First-principles data

the (11-20) CsSnSb surface in No. 186 (6.7 Å thick layer) was studied in r²SCAN, where its surface energy equals 0.23 J/m2.
the (100) In3B2PAs4 surface in No. 44 (7.6 Å thick layer) was studied in mBEEF (remark: doubtful: it includes the strain energy of another functional's geometry), where its surface energy equals 0.34 J/m2.
Within HISS, the (001) surface of LiPF6 in Fm-3m (14.6 Å film) (remark: doubtful: it includes the strain energy of another functional's geometry) is found to have a surface energy of 0.10 J/m2.
the (101) La2Ni2Ag surface in No. 127 (8.5 Å thick layer) was studied in r²SCAN, where its surface energy equals 1.01 J/m2.
Within HSE03, the (100) La4In2O surface in No. 139 (7.3 Å thick layer) (remark: doubtful: it includes the strain energy of another functional's geometry) is found to have a surface energy of 0.88 J/m2.
Within HSE, the (110) Ta3MoSi2 surface in No. 42 (8.7 Å thick layer) (remark: doubtful: it includes the strain energy of another functional's geometry) is found to have a surface energy of 2.62 J/m2.
The (100) surface of PdCuAsO in P4/nmm (3.9 Å film) was studied in LDA (remark: doubtful: it includes the strain energy of another functional's geometry), where its surface energy equals 0.93 J/m2.
the (001) Ta3Al surface in No. 63 (9.3 Å thick layer) was studied in GGA-PBEsol, where its surface energy equals 2.44 J/m2.
Within PBEsol+SOC, the (100) NpNi2Ge2 surface in No. 139 (6.0 Å thick layer) (remark: not the ground state; doubtful) is found to have a surface energy of 1.62 J/m2.
Within r2SCAN+SOC, the (110) V3PdCu surface in No. 107 (8.5 Å thick layer) is found to have a surface energy of 2.28 J/m2.
Within vdW-DF-C09, the (001) surface of TiV3 in Cmcm (8.4 Å film) (remark: doubtful: it includes the strain energy of another functional's geometry) is found to have a surface energy of 2.66 J/m2.
Within HSE, the (100) Pd4Ni5 surface in No. 139 (7.8 Å thick layer) (remark: doubtful: it includes the strain energy of another functional's geometry) is found to have a surface energy of 1.47 J/m2.
The (010) surface of LaCrOSe2 in C2/m (3.9 Å film) was studied in GGA-PBEsol, where its surface energy equals 0.65 J/m2.
Within EAM (force field), the (110) surface of Ru in Fm-3m (8.0 Å film) is found to have a surface energy of 2.90 J/m2.
Within PET-OMAD-S (machine-learned potential), the (001) orthorhombic Pt3Si surface (11.0 Å thick layer) is found to have a surface energy of 1.93 J/m2.
The (110) surface of PdIrTe3 in Cmc21 (8.0 Å film) was studied in BEEF-vdW, where its surface energy equals 0.64 J/m2.
the (0001) IrAl3 surface in No. 194 (3.9 Å thick layer) was studied in r²SCAN, where its surface energy equals 1.78 J/m2.
Within HSE12, the (100) Na3GaI4 surface in No. 139 (12.8 Å thick layer) (remark: doubtful: it includes the strain energy of another functional's geometry) is found to have a surface energy of 0.09 J/m2.
Within LDA, the (001) In4Bi surface in No. 12 (11.0 Å thick layer) (remark: doubtful: it includes the strain energy of another functional's geometry) is found to have a surface energy of 0.54 J/m2.
the (110) Mn2RuSn surface in No. 216 (8.6 Å thick layer) was studied in HSE (remark: doubtful: it includes the strain energy of another functional's geometry), where its surface energy equals 1.10 J/m2.
The (010) surface of yttrium orthoniobate (YNbO4) in No. 13 (16.2 Å thick layer) was studied in GGA-PBEsol, where its surface energy equals 1.45 J/m2.
Within GGA-PBEsol, the (001) surface of ZrNiSi2 in Cmcm (13.4 Å film) is found to have a surface energy of 1.68 J/m2.
Within r2SCAN+SOC, the (100) BaMgS2 surface in No. 62 (14.3 Å thick layer) (remark: doubtful: it includes the strain energy of another functional's geometry) is found to have a surface energy of 0.70 J/m2.
Within GAM, the (110) TiTaNbRh surface in No. 216 (8.9 Å thick layer) (remark: doubtful: it includes the strain energy of another functional's geometry) is found to have a surface energy of 2.59 J/m2.
the (11-20) CrV2MoN4 surface in No. 156 (4.1 Å thick layer) was studied in HSE (remark: doubtful: it includes the strain energy of another functional's geometry), where its surface energy equals 2.91 J/m2.
Within LDA, the (100) MgMnCu2S4 surface in No. 121 (5.3 Å thick layer) (remark: doubtful: it includes the strain energy of another functional's geometry) is found to have a surface energy of 1.13 J/m2.
The (010) surface of barium diazide (BaN6) in No. 11 (4.3 Å thick layer) was studied in GGA-PBEsol, where its surface energy equals 0.23 J/m2.
Within SCAN+rVV10, the (10-10) ZrPdAg surface in No. 194 (12.3 Å thick layer) (remark: doubtful: it includes the strain energy of another functional's geometry) is found to have a surface energy of 2.08 J/m2.
The (100) surface of Rh3Cu in I4/mmm (7.5 Å film) was studied in PET-OMat-S (machine-learned potential), where its surface energy equals 2.08 J/m2.
Within GGA-PBEsol, the (100) surface of Rb2RuCl5Br in I4mm (3.5 Å film) is found to have a surface energy of 0.13 J/m2.
Within PBEsol+SOC, the (010) surface of NaMn3O6 in C2/m (4.2 Å film) (remark: doubtful: it includes the strain energy of another functional's geometry) is found to have a surface energy of 1.39 J/m2.
Within rMS-RPBEl, the (110) surface of SrZrPt2 in P4/mmm (4.8 Å film) (remark: doubtful: it includes the strain energy of another functional's geometry) is found to have a surface energy of 0.82 J/m2.